{"compound": "ordered PbZr0.5Ti0.5Se3", "space_group": "Cm, monoclinic", "method": "GGA-PBEsol", "energy of formation [eV/atom]": -0.75}
{"compound": "MgMnSe2", "space_group": "P-3m1, trigonal", "method": "SCAN", "remark": "not the ground state; doubtful: it includes the strain energy of another functional's geometry", "energy of formation [eV/atom]": -1.10}
{"compound": "PbZrO3", "space_group": "Amm2", "system": "at 3 GPa", "method": "GGA-PBEsol", "computed band gap [eV]": 2.59}
{"compound": "Na2NbSbO6", "space_group": "R-3, rhombohedral", "system": "R-3 order with 100% unlike pairs", "method": "GGA-PBE", "energy of formation [eV/atom]": -2.06}
{"compound": "Rb2PbCl6 (rubidium hexachloroplumbate)", "space_group": "Fm-3m, cubic", "method": "GGA-PBE", "remark": "doubtful: it includes the strain energy of another functional's geometry", "energy of formation [eV/atom]": -1.34, "measured": "formation enthalpy -1293 kJ/mol (single crystal, 298 K)"}
{"compound": "MoV3S8", "space_group": "C2/m, monoclinic", "method": "GGA-PBEsol", "volume [Å³/atom]": 15.6}
{"compound": "BaMnP2O8", "space_group": "P-3m1, trigonal", "method": "PBE+U", "net moment [μB/atom]": 0.00}
{"compound": "ordered Ge1.5Sn1.5N4", "space_group": "Pm, monoclinic", "method": "GGA-PBEsol", "remark": "doubtful", "hole mass (harmonic mean over directions) [m_e]": 1.601}
{"compound": "ordered In0.75Ga0.25As", "space_group": "R3m, rhombohedral", "method": "GGA-PBE", "energy of formation [eV/atom]": -0.25}
{"compound": "Fe2Co3Ni3", "space_group": "P-4m2", "system": "+2.25% biaxial strain in the (001) plane", "method": "r2SCAN meta-GGA", "computed band gap [eV]": 0.00}
{"compound": "CrMnSi2", "space_group": "Pmn21, orthorhombic", "system": "on the lattice of TiMnSi2", "method": "GGA-PBEsol", "largest spin moment on one atom [μB]": 1.635}
{"compound": "Cd3ZnTe2Se2", "space_group": "Cmm2", "method": "GGA-PBE", "hole mass (harmonic mean over directions) [m_e]": 0.137}
{"compound": "MgZnNI", "space_group": "R3m, rhombohedral", "method": "SCAN", "remark": "doubtful: it includes the strain energy of another functional's geometry", "energy of formation [eV/atom]": -0.39}
{"compound": "LiFeP", "space_group": "P4/nmm, tetragonal", "system": "+4.5% uniaxial strain along [110]", "method": "PET-OMAD-S (machine-learned potential)", "energy relative to the unstrained cell [meV/atom]": 12.32, "uniaxial stress, positive in tension [GPa]": 6.810}
{"compound": "Cs2TiCl3Br3", "space_group": "R3m, rhombohedral", "method": "GGA-PBE", "volume [Å³/atom]": 32.5}
{"compound": "TaZrN2", "space_group": "P-6", "method": "PET-OMAD-S (machine-learned potential)", "bulk modulus [GPa]": 257}